Simulation summary

La4Ga3Ge in Pmm2
functional: DFT-r2SCAN
heat of formation: -0.8 eV per atom

junction between β-Ga1.75In0.25O3 and β-Al0.25In0.5Ga1.25O3 on β-Al0.5In0.5GaO3(010)
functional: a dielectric-dependent hybrid + spin-orbit coupling
conduction band offset of β-Al0.25In0.5Ga1.25O3 with respect to β-Ga1.75In0.25O3: -0.0238 eV
calculated band gap of β-Ga1.75In0.25O3: 4.71 eV
calculated band gap of β-Al0.25In0.5Ga1.25O3: 4.56 eV

Co3C in Pnma
functional: DFT-r2SCAN
shear modulus μ: 72 GPa
modulus of elasticity: 198 GPa

cubic SrSe(100) on top of trigonal La2O2Se(01-11)
functional: r2SCAN+rVV10
work of separation: 0.499 J/m^2
smallest cross-interface atomic separation: 2.53 Å
potential step due to the interface dipole: -0.123 eV

junction between Cd0.5625Zn0.4375S and Mg0.125Zn0.875S on Zn0.375Mg0.625S(001)
functional: HSE06 + spin-orbit coupling
conduction band offset of Mg0.125Zn0.875S with respect to Cd0.5625Zn0.4375S: 0.738 eV
valence band offset of Cd0.5625Zn0.4375S with respect to Mg0.125Zn0.875S: 0.0413 eV
calculated band gap of Cd0.5625Zn0.4375S: 2.49 eV
calculated band gap of Mg0.125Zn0.875S: 3.27 eV

ε-Cu15Si4(110)/α-GaF3(10-14)
functional: r2SCAN+rVV10 with HSE06 band edges
remark: this method failed a lab check: a barrier's change between two metals on one substrate
Schottky barrier to the conduction band: 0.997 eV
Schottky barrier to the valence band: 6.76 eV

orthorhombic perovskite-structured LaScO3(001) covered by Bi(0001)
functional: r2SCAN+rVV10
equilibrium interfacial distance d0: 2.68 Å

Ba2CaP2 in Cmcm
functional: r2SCAN+rVV10
volumetric mass density: 3.79 g/cc
E_hull (compound itself excluded from the hull): 31 meV per atom
cohesive energy of the solid: 4.03 eV per atom

CaZr2Ir2(105) in I4/mmm
functional: DFT-r2SCAN
work function: 3.2 eV

orthorhombic Sr2Ta2O7(010) on top of tetragonal CuGaSe2(110)
functional: r2SCAN+rVV10
work of separation: 0.795 J/m^2
smallest cross-interface atomic separation: 1.97 Å
potential step due to the interface dipole: -1.44 eV

tetragonal InGaP2(100) [zincblende (110)] on top of tetragonal CuInSe2(110)
functional: r2SCAN+rVV10
work of separation: 1.43 J/m^2
smallest cross-interface atomic separation: 2.23 Å
potential step due to the interface dipole: 0.0901 eV

hexagonal BaAgSb(10-10)/B1 MgO(100) interface
functional: r2SCAN+rVV10 with HSE06 band edges
valence band offset of BaAgSb with respect to MgO: 3.38 eV
conduction band offset of BaAgSb with respect to MgO: -2.96 eV

cation-ordered rock-salt Li3NbO4(110) on top of 2H delafossite AgAlO2(10-10)
functional: r2SCAN+rVV10
work of separation: 0.514 J/m^2
smallest cross-interface atomic separation: 1.86 Å
potential step due to the interface dipole: -0.573 eV

face-centered cubic Pt(100) on top of monoclinic HfO2(111), coincidence cell 2
functional: r2SCAN+rVV10
smallest cross-interface atomic separation: 2.05 Å
potential step due to the interface dipole: 0.800 eV

Fm-3m Ag(100) on P-3m1 CaZn2P2(0001)
functional: r2SCAN+rVV10 with HSE06 band edges
remark: this method failed a lab check: a barrier's change between two metals on one substrate
Schottky barrier to the conduction band: 0.836 eV
Schottky barrier to the valence band: 0.661 eV

orthorhombic Mo2C(111) on top of marcasite-type OsSb2(010)
functional: r2SCAN+rVV10
smallest cross-interface atomic separation: 2.61 Å
potential step due to the interface dipole: -0.504 eV